First-principles data

1. amorphous HfO₂ with 6.7 OH per 100 Å² of surface, tetrakis(ethylmethylamido)hafnium adsorbed on a full inhibitor layer of bis(dimethylamino)dimethylsilane (bound by SiMe2(NMe2)2 + H* → SiC4H12N* + C2H7N; 1.7 per nm²), 1.19 nm² cell, gas at 10 Pa: transition-state theory on r2SCAN+rVV10 (remark: not checked against measurements; one patch of a glass that a learned potential made; with estimated vibrations) log10 of the equilibrium fractional coverage by the intact molecule, ignoring reactions (250 °C) -7.6
2. slab model of the monoclinic ZrO₂ (001) surface (P21/c, free-standing, 6 cation layers), with 1 HF taken up on each face per 27 Å² cell: r2SCAN on r2SCAN+rVV10 geometries (remark: not checked against measurements) surface energy (mean of both faces, relative to the crystal and free HF at 0 K) 0.10 J/m², energy relative to the bulk monoclinic (P21/c) phase and free HF at 0 K 29.2 meV per cation, energy change from the bare film (per HF taken up, negative if favorable) -2.471 eV
3. SiCl(ads) on TiSi₂(021) (C49 structure, Si termination, a < c < b): optB88-vdW//rev-vdW-DF2 (remark: the same calculation in rev-vdW-DF2 missed its lab check) formation energy (against SiH4(g), HCl(g) and H2(g)) -1.42 eV
4. gas-phase reaction CoCp2 + Si(OH)4 → Co(OSi(OH)3)Cp + CpH, second reactant: a molecular model of a silanol, in a model with no Si-H; surface modeled: silica: PBE0-D3(BJ)//ωB97X-D3(BJ) (remark: not checked against measurements; part of the path wasn't followed, so the barrier may be higher) activation enthalpy at 298 K (from separated reactants, doublet path) 74.4 kJ/mol
5. CHF₃ on α-cristobalite SiO₂(101) with 4.9 single silanols per nm², coverage 0.61 per nm², intact: r2SCAN+rVV10 (remark: this method missed its lab check) adsorption energy (negative if bound) -0.33 eV
6. aluminum nitride (space group P6₃mc), knocked-on nitrogen atom, wurtzite structure, bonded to 4 Al, 192-atom cell at 0 K, kicked along [0.45 -1 0.55 0.56], 32° from pointing at a bonded neighbour, on a line that passes 1.0 Å from the Al atom 1.6 Å ahead, one trajectory after a recoil of 22.6 eV: r2SCAN molecular dynamics potential energy over the perfect crystal's (at 26.71 fs) 16.61 eV, potential energy over the perfect crystal's (at 38.42 fs) 15.94 eV, potential energy over the perfect crystal's (at 58.34 fs) 18.79 eV, potential energy over the perfect crystal's (at 87.94 fs) 16.68 eV, potential energy over the perfect crystal's (at 132.23 fs) 15.68 eV, potential energy over the perfect crystal's (at 195.26 fs) 14.84 eV
7. InGaZnO₄ (amorphous), O atom (bonded to 1 In, 1 Ga and 1 Zn; 2.11 Å from the defect) at an O vacancy (charge +2; the missing O was bonded to 2 In and 2 Zn; nearest metals Zn at 2.2 Å, In at 2.4 Å, In at 2.4 Å, Ga at 3.0 Å and Zn at 3.5 Å): DFT (r2SCAN) (remark: such values missed their lab check; a learned potential made the glass; includes a lasting rearrangement of the glass) quadrupole coupling C_Q of ¹⁷O 3.55 MHz, field-gradient asymmetry η 0.50
8. gaseous Rh(C5Me5), name: (pentamethylcyclopentadienyl)rhodium: B2GP-PLYP-D3(BJ)//ωB97X-D3(BJ) (remark: not checked against measurements) adiabatic ionization energy 5.42 eV, vertical electron affinity 0.57 eV, adiabatic electron affinity 0.59 eV, anion vertical detachment energy 0.63 eV
9. S substituting for Al at the coincidence interface of Al-terminated θ-CuAl2(001) with two sheets of graphene, one solute atom per 1.08 nm², matched at 3:20 surface cells, rotated by 15°, graphene strained by 3.5% and -0.4%: r2SCAN+rVV10 (remark: not checked against measurements; an idealized interface, with no sites tried inside the graphene; the solute relaxes over 1 Å off that site) segregation energy from a substitutional site in bulk CuAl2 (negative if bound) (most stable site) -1.30 eV
10. germanium (space group Fd3̄m), In_Ge at the (111) intrinsic stacking fault, charge 0, with its carrier, as in a heavily doped crystal: HSE06 on r2SCAN geometries (VASP) (remark: not checked against measurements; the cell has little or no gap) segregation energy (on the site nearest the fault plane, negative if bound) -0.106 eV
11. dissociative ionization of gas-phase BiCl₃ by electron impact to give BiCl₂⁺ + Cl + 2e⁻: B2GP-PLYP-D3(BJ)//ωB97X-D3(BJ) (remark: not checked against measurements) thermochemical threshold energy at 0 K 11.36 eV
12. the reaction Mo(PhMe)* → Mo(cyclo[C(CH2)CHCHCHCHCH])* + H* on Mo(110): harmonic transition-state theory on RPBE//rev-vdW-DF2 log10 of the forward rate constant in s⁻¹ (200 °C) 8.5, log10 of the forward rate constant in s⁻¹ (300 °C) 9.2, log10 of the forward rate constant in s⁻¹ (400 °C) 9.8, log10 of the backward rate constant in s⁻¹ (300 °C, per site at unit coverages) 3.6
13. CH₃Cl* → CH₃* + Cl* on Ir(111): harmonic transition-state theory on RPBE//rev-vdW-DF2 (remark: a stray imaginary mode, so a lower structure may lie near; the program warned about an electronic state; the reactant is unbound in this method, so this means little) log10 of the forward rate constant in s⁻¹ (200 °C) 0.5, log10 of the forward rate constant in s⁻¹ (300 °C) 2.8, log10 of the forward rate constant in s⁻¹ (400 °C) 4.4
14. the gas-phase reaction Mo(PhEt)2 → Mo(PhEt) + PhEt, PhEt: ethylbenzene: PBE0-D3(BJ) shortest Mo-C distance to the leaving ligand in the reactant 2.261 Å, longest Mo-C distance to the leaving ligand in the reactant 2.272 Å, total Wiberg-Mayer bond order to the leaving ligand 2.02, Bader charge on the leaving ligand in the reactant -0.47 e, electronic dissociation energy to unrelaxed fragments 397 kJ/mol
15. the reaction RhF6* + B* → RhF5* + BF* on Rh(111): harmonic transition-state theory on r2SCAN+rVV10//rev-vdW-DF2 (remark: the same calculation in rev-vdW-DF2 missed its lab check on barriers; the energy of spin polarization is rev-vdW-DF2's; the slab's lower magnetic state isn't used) log10 of the forward rate constant in s⁻¹ (200 °C, per site at unit coverages) 7.4, log10 of the forward rate constant in s⁻¹ (300 °C, per site at unit coverages) 8.3, log10 of the forward rate constant in s⁻¹ (400 °C, per site at unit coverages) 8.9, log10 of the backward rate constant in s⁻¹ (300 °C, per site at unit coverages) -22.0
16. CH₂NH* dissociation to CH₂N* and H* on the Mo/N termination of β-Mo₂N(001): RPBE//rev-vdW-DF2 (remark: not checked against measurements) reaction energy (each species adsorbed separately) -0.03 eV